Relaxed structures from a DFT study of the reaction Si3H8* → SiH3SiH2* + SiH3* on Si-terminated NiSi2(111) precovered with 1.7 PF3 per nm²

They can include metastable forms and reference structures, such as a clean host or a free molecule. Learned potentials proposed many of the starting structures, and made any amorphous part.

A slab (F6Ni36P2Si72), relaxed in rev-vdW-DF2 with the first 54 atoms held:
116
Lattice="11.5344 0 0 -5.7672 9.9891 0 0 0 30" pbc="T T F"
Si 0 2.22 6
Si 3.845 2.22 6
Si 7.69 2.22 6
Si -1.922 5.55 6
Si 1.922 5.55 6
Si 5.767 5.55 6
Si -3.845 8.879 6
Si 0 8.879 6
Si 3.845 8.879 6
Ni 1.922 1.11 6.785
Ni 5.767 1.11 6.785
Ni 9.612 1.11 6.785
Ni 0 4.44 6.785
Ni 3.845 4.44 6.785
Ni 7.69 4.44 6.785
Ni -1.922 7.769 6.785
Ni 1.922 7.769 6.785
Ni 5.767 7.769 6.785
Si 0 0 7.57
Si 3.845 0 7.57
Si 7.69 0 7.57
Si -1.922 3.33 7.57
Si 1.922 3.33 7.57
Si 5.767 3.33 7.57
Si -3.845 6.659 7.57
Si 0 6.659 7.57
Si 3.845 6.659 7.57
Si 1.922 1.11 9.139
Si 5.767 1.11 9.139
Si 9.612 1.11 9.139
Si 0 4.44 9.139
Si 3.845 4.44 9.139
Si 7.69 4.44 9.139
Si -1.922 7.769 9.139
Si 1.922 7.769 9.139
Si 5.767 7.769 9.139
Ni 0 0 9.924
Ni 3.845 0 9.924
Ni 7.69 0 9.924
Ni -1.922 3.33 9.924
Ni 1.922 3.33 9.924
Ni 5.767 3.33 9.924
Ni -3.845 6.659 9.924
Ni 0 6.659 9.924
Ni 3.845 6.659 9.924
Si 0 2.22 10.709
Si 3.845 2.22 10.709
Si 7.69 2.22 10.709
Si -1.922 5.55 10.709
Si 1.922 5.55 10.709
Si 5.767 5.55 10.709
Si -3.845 8.879 10.709
Si 0 8.879 10.709
Si 3.845 8.879 10.709
Si -1.888 3.312 12.273
Si 1.955 3.312 12.273
Si 5.799 3.311 12.278
Si -3.81 6.64 12.273
Si 0.032 6.641 12.274
Si 3.877 6.64 12.273
Si -5.735 9.97 12.277
Si -1.889 9.969 12.273
Si 1.955 9.968 12.273
Ni 0.036 2.206 13.057
Ni 3.877 2.197 13.063
Ni 7.728 2.198 13.062
Ni -1.889 5.529 13.066
Ni 1.959 5.528 13.065
Ni 5.803 5.533 13.063
Ni -3.805 8.856 13.058
Ni 0.035 8.861 13.066
Ni 3.875 8.855 13.058
Si 1.954 1.084 13.847
Si 9.657 1.084 13.846
Si 5.805 7.755 13.847
Si 5.805 1.088 13.852
Si 0.037 4.423 13.856
Si 3.882 4.418 13.852
Si 7.727 4.418 13.852
Si -1.88 7.745 13.854
Si 1.955 7.745 13.856
Si 0.055 2.231 15.438
Si 3.858 2.166 15.442
Si 7.784 2.165 15.44
Si -1.879 5.512 15.449
Si 5.821 5.565 15.442
Si -3.755 8.827 15.438
Si 3.863 8.826 15.438
Si 0.054 8.861 15.449
Si 1.987 5.512 15.45
Ni 1.959 1.067 16.156
Ni 5.822 1.087 16.158
Ni 9.685 1.068 16.155
Ni 0.054 4.419 16.17
Ni 3.907 4.404 16.158
Ni 7.737 4.403 16.158
Ni -1.857 7.732 16.167
Ni 1.967 7.733 16.17
Ni 5.822 7.759 16.156
Si 5.822 3.298 16.795
Si -5.713 9.958 16.806
Si -1.874 3.293 16.928
Si 1.981 3.293 16.931
Si -3.798 6.625 16.929
Si 0.053 6.629 16.866
Si 3.906 6.627 16.931
Si -1.869 9.966 16.929
Si 1.979 9.966 16.928
P 5.814 3.305 19.133
P -5.719 9.96 19.153
F 0.046 1.358 19.887
F 4.614 2.612 19.869
F 7.016 2.614 19.869
F 5.814 4.693 19.866
F -4.52 9.267 19.891
F 4.612 9.266 19.885
